Computed values

diffusion of the pair of substitutional Al and a vacancy on Ta sites along the (11-22) twin boundary in WC-type TaN; DFT (r2SCAN) (remark: not checked against measurements; not relaxed in its magnetic state); lowest-direction migration energy relative to bulk: -0.76 eV; migration barrier in the easiest direction minus the bulk's, plus the segregation energy: -3.67 eV
diffusion of the Si self-interstitial along the coincidence interface of B20 CoSi(001) with bcc Ta(110), matched at 6:15 surface cells, rotated by 1°, Ta strained by 2.7% and -3.2%; DFT (r2SCAN) (remark: this method missed its lab check; an idealized interface; the host has moments that may be an artifact; not relaxed in its magnetic state; the defect's lowest form includes an antisite, and might come apart; r2SCAN probably overstates its magnetism; the interface was relaxed in a higher electronic state); lowest-direction migration energy relative to bulk: 0.90 eV; migration barrier in the easiest direction minus the bulk's, plus the segregation energy: -3.71 eV